{"compound": "NbCr7 intermetallic", "space_group": "C2/m, monoclinic", "method": "MACE-MPA-0 (machine-learned potential)", "atomic volume [Å^3/atom]": 12.7}
{"compound": "TaMoCo5Al intermetallic", "space_group": "Amm2, orthorhombic", "method": "DFT (PBEsol)", "atomic volume [Å^3/atom]": 11.8}